Simulation summary

Compound & Symmetry & Case & Functional & Remark & Result \\
\hline
Mg₃Y₃PtSi₂ & P6̄2m & - & DFT-r2SCAN & - & resistivity from phonons at 300 K (in the basal plane) 80.34 μΩ cm; resistivity from phonons at 300 K (along c) 24.21 μΩ cm; electron-phonon coupling constant λ 0.223; electrons' mean free path at 300 K 8.864 nm \\
TiMo₃ & P4/mmm & - & DFT-r2SCAN & - & resistivity from phonons at 300 K (in the basal plane) 7.905 μΩ cm; resistivity from phonons at 300 K (along c) 7.645 μΩ cm; electron-phonon coupling constant λ 0.407; electrons' mean free path at 300 K 9.239 nm \\
Hf₃ZrC₂N₂ & P4/mmm & - & DFT-PBEsol & - & resistivity from phonons at 300 K (in the basal plane) 12.68 μΩ cm; resistivity from phonons at 300 K (along c) 15.95 μΩ cm; electron-phonon coupling constant λ 0.431; electrons' mean free path at 300 K 9.557 nm \\
BaLaRu₂Ge₂ & P4mm & - & DFT-r2SCAN & - & resistivity from phonons at 300 K (in the basal plane) 87.56 μΩ cm; resistivity from phonons at 300 K (along c) 75.94 μΩ cm; electron-phonon coupling constant λ 0.347; electrons' mean free path at 300 K 3.476 nm \\
TaNbSi₃C₅ & P3m1 & at 3 GPa & DFT-PBEsol & - & resistivity from phonons at 300 K (in the basal plane) 107.6 μΩ cm; resistivity from phonons at 300 K (along c) 414.9 μΩ cm; electron-phonon coupling constant λ 0.958; electrons' mean free path at 300 K 1.910 nm \\
Ta₂CO & P3̄m1 & - & DFT-r2SCAN & - & resistivity from phonons at 300 K (in the basal plane) 47.85 μΩ cm; resistivity from phonons at 300 K (along c) 426.7 μΩ cm; electron-phonon coupling constant λ 0.855; electrons' mean free path at 300 K 2.578 nm \\
BaAg2Ga & R-3m & - & DFT-PBEsol & doubtful & resistivity from phonons at 300 K (in the basal plane) 57.73 μΩ cm; resistivity from phonons at 300 K (along c) 526.4 μΩ cm; electron-phonon coupling constant λ 2.475; electrons' mean free path at 300 K 2.130 nm \\
YCoGa₅ & P4/mmm & - & DFT-r2SCAN & - & resistivity from phonons at 300 K (in the basal plane) 11.87 μΩ cm; resistivity from phonons at 300 K (along c) 25.46 μΩ cm; electron-phonon coupling constant λ 0.288; electrons' mean free path at 300 K 12.11 nm \\
PtB & I4₁/amd & on the lattice of NiB & DFT-PBEsol & - & resistivity from phonons at 300 K (in the basal plane) 11.39 μΩ cm; resistivity from phonons at 300 K (along c) 28.59 μΩ cm; electron-phonon coupling constant λ 0.479; electrons' mean free path at 300 K 7.907 nm \\
TiW₂ & P3̄m1 & - & DFT-PBEsol & - & resistivity from phonons at 300 K (in the basal plane) 13.91 μΩ cm; resistivity from phonons at 300 K (along c) 15.06 μΩ cm; electron-phonon coupling constant λ 0.456; electrons' mean free path at 300 K 5.385 nm \\
V₄MgC₂Sb & P6̄m2 & - & DFT-r2SCAN & - & resistivity from phonons at 300 K (in the basal plane) 68.68 μΩ cm; resistivity from phonons at 300 K (along c) 82.11 μΩ cm; electron-phonon coupling constant λ 0.615; electrons' mean free path at 300 K 2.492 nm \\
TiTaN & P4/nmm & - & DFT-PBEsol & - & resistivity from phonons at 300 K (in the basal plane) 25.33 μΩ cm; resistivity from phonons at 300 K (along c) 52.98 μΩ cm; electron-phonon coupling constant λ 0.404; electrons' mean free path at 300 K 5.180 nm \\
AuAg2Sn & P4/mmm & - & DFT-r2SCAN & - & resistivity from phonons at 300 K (in the basal plane) 9.277 μΩ cm; resistivity from phonons at 300 K (along c) 10.37 μΩ cm; electron-phonon coupling constant λ 0.509; electrons' mean free path at 300 K 10.23 nm \\
LaPtNiGa & R3m & - & DFT-r2SCAN & - & resistivity from phonons at 300 K (in the basal plane) 20.41 μΩ cm; resistivity from phonons at 300 K (along c) 48.05 μΩ cm; electron-phonon coupling constant λ 0.619; electrons' mean free path at 300 K 4.866 nm \\
Ti₂CuAs₄ & P4̄m2 & - & DFT-r2SCAN & - & resistivity from phonons at 300 K (in the basal plane) 25.67 μΩ cm; resistivity from phonons at 300 K (along c) 103.5 μΩ cm; electron-phonon coupling constant λ 0.395; electrons' mean free path at 300 K 7.123 nm \\
Sc₂O & P6₃mc & - & DFT-PBEsol & - & resistivity from phonons at 300 K (in the basal plane) 87.35 μΩ cm; resistivity from phonons at 300 K (along c) 110.0 μΩ cm; electron-phonon coupling constant λ 0.750; electrons' mean free path at 300 K 1.789 nm \\
LuZr₂N₃ & I4/mmm & - & DFT-r2SCAN & - & resistivity from phonons at 300 K (in the basal plane) 17.32 μΩ cm; resistivity from phonons at 300 K (along c) 25.87 μΩ cm; electron-phonon coupling constant λ 0.655; electrons' mean free path at 300 K 5.731 nm \\
Y2NS & P63/mmc & on the lattice of Sc2NS & DFT-PBEsol & - & resistivity from phonons at 300 K (in the basal plane) 10.28 μΩ cm; resistivity from phonons at 300 K (along c) 56.02 μΩ cm; electron-phonon coupling constant λ 0.289; electrons' mean free path at 300 K 10.67 nm \\
InGeAlTe₃ & P3m1 & - & DFT-r2SCAN & - & resistivity from phonons at 300 K (in the basal plane) 114.1 μΩ cm; resistivity from phonons at 300 K (along c) 88.16 μΩ cm; electron-phonon coupling constant λ 0.466; electrons' mean free path at 300 K 7.124 nm \\
Y₂PdAg & P4/mmm & - & DFT-r2SCAN & - & resistivity from phonons at 300 K (in the basal plane) 17.60 μΩ cm; resistivity from phonons at 300 K (along c) 18.63 μΩ cm; electron-phonon coupling constant λ 0.479; electrons' mean free path at 300 K 5.571 nm \\
Hf2ZrPt & P4/mmm & - & DFT-r2SCAN & - & resistivity from phonons at 300 K (in the basal plane) 38.24 μΩ cm; resistivity from phonons at 300 K (along c) 55.49 μΩ cm; electrons' mean free path at 300 K 3.257 nm \\
NiCo₂Si₂ & P3m1 & on the lattice of NiCo2Ge2 & DFT-r2SCAN & - & resistivity from phonons at 300 K (in the basal plane) 19.43 μΩ cm; resistivity from phonons at 300 K (along c) 35.30 μΩ cm; electron-phonon coupling constant λ 0.304; electrons' mean free path at 300 K 5.422 nm \\
Y₂PdTe & R3m & - & DFT-r2SCAN & - & resistivity from phonons at 300 K (in the basal plane) 57.87 μΩ cm; resistivity from phonons at 300 K (along c) 99.22 μΩ cm; electron-phonon coupling constant λ 0.304; electrons' mean free path at 300 K 7.015 nm \\
CaMgYZn & P4mm & - & DFT-r2SCAN & - & resistivity from phonons at 300 K (in the basal plane) 42.56 μΩ cm; resistivity from phonons at 300 K (along c) 39.16 μΩ cm; electron-phonon coupling constant λ 0.432; electrons' mean free path at 300 K 5.006 nm \\
Au5In & P-6m2 & - & DFT-r2SCAN & - & resistivity from phonons at 300 K (in the basal plane) 9.404 μΩ cm; resistivity from phonons at 300 K (along c) 7.705 μΩ cm; electron-phonon coupling constant λ 0.435; electrons' mean free path at 300 K 12.92 nm \\
ScV₂Ga₄ & I4/mmm & - & DFT-r2SCAN & - & resistivity from phonons at 300 K (in the basal plane) 30.41 μΩ cm; resistivity from phonons at 300 K (along c) 25.55 μΩ cm; electron-phonon coupling constant λ 0.274; electrons' mean free path at 300 K 6.751 nm \\
PdIrGe & P6₃mc & - & DFT-r2SCAN & - & resistivity from phonons at 300 K (in the basal plane) 8.050 μΩ cm; resistivity from phonons at 300 K (along c) 17.48 μΩ cm; electron-phonon coupling constant λ 0.277; electrons' mean free path at 300 K 13.94 nm \\
Na₅Al₂ & R3̄m & - & DFT-r2SCAN & - & resistivity from phonons at 300 K (in the basal plane) 54.95 μΩ cm; resistivity from phonons at 300 K (along c) 42.98 μΩ cm; electron-phonon coupling constant λ 0.519; electrons' mean free path at 300 K 5.041 nm \\
HfMgB₄ & P6/mmm & 1 + 1 superlattice & DFT-PBEsol & doubtful & resistivity from phonons at 300 K (in the basal plane) 7.639 μΩ cm; resistivity from phonons at 300 K (along c) 6.122 μΩ cm; electron-phonon coupling constant λ 0.195 \\
Sr₂GeAl₇ & P4̄m2 & - & DFT-PBEsol & - & resistivity from phonons at 300 K (in the basal plane) 18.80 μΩ cm; electron-phonon coupling constant λ 0.441; electrons' mean free path at 300 K 7.893 nm \\
V₂Co & I4/mcm & - & DFT-r2SCAN & doubtful & resistivity from phonons at 300 K (in the basal plane) 78.06 μΩ cm; resistivity from phonons at 300 K (along c) 91.03 μΩ cm; electron-phonon coupling constant λ 0.763; electrons' mean free path at 300 K 1.426 nm \\
Ca₂CuZn₃ & R3̄m & - & DFT-r2SCAN & - & resistivity from phonons at 300 K (in the basal plane) 15.27 μΩ cm; resistivity from phonons at 300 K (along c) 18.70 μΩ cm; electron-phonon coupling constant λ 0.443; electrons' mean free path at 300 K 7.493 nm \\